First-principles data

Within ωB97M-V//ωB97X-D3(BJ), the gas-phase dissociation SiF3(StBu)⁺ → SiF2(StBu)⁺ + F (remark: not checked against measurements) is found to have a dissociation energy D_0 of 4.55 eV. the breakup of free W(CO)4(N2)⁺ into the N2⁺ fragment ion and its neutral partner W(CO)4 was studied in ωB97M-V//ωB97X-D3(BJ) (remark: not checked against measurements; far from the other functionals), where its dissociation energy D_0 equals 9.21 eV. the gas-phase dissociation CuCl(CNMe)⁻ → Cu(CNMe) + Cl⁻ (CNMe: methyl isocyanide) was studied in ωB97M-V//ωB97X-D3(BJ) (remark: not checked against measurements), where its dissociation energy D_0 equals 2.16 eV. Within ωB97M-V//ωB97X-D3(BJ), the reaction HfFCl3⁺(g) → HfCl3(g) + F⁺(g) (remark: not checked against measurements) is found to have a dissociation energy D_0 of 12.79 eV. Within ωB97M-V//ωB97X-D3(BJ), the gas-phase dissociation C5Me5⁺ → C9H12⁺ (SMILES CC1=C(C)C(C)=C(C)[C]1) + CH3 (parent molecule: pentamethylcyclopentadienyl radical) (remark: not checked against measurements; a ground state's spin is unsure) is found to have a dissociation energy D_0 of 4.88 eV. Within ωB97M-V//ωB97X-D3(BJ), the gas-phase dissociation FeI(CO)4⁺ → Fe(CO)4 + I⁺ (remark: not checked against measurements; includes a large, rough spin-orbit shift; a ground state's spin is unsure) is found to have a dissociation energy D_0 of 4.62 eV. removal of one neutral chlorine atom from gaseous MoF2Cl⁻ to leave MoF2⁻ was studied in ωB97M-V//ωB97X-D3(BJ) (remark: not checked against measurements; a ground state's spin is unsure), where its dissociation energy D_0 equals 4.57 eV. the gas-phase dissociation AlMe2(OtBu)⁻ → AlMe2⁻ + OtBu was studied in ωB97M-V//ωB97X-D3(BJ) (remark: not checked against measurements; the ion is at best metastable), where its dissociation energy D_0 equals 4.00 eV.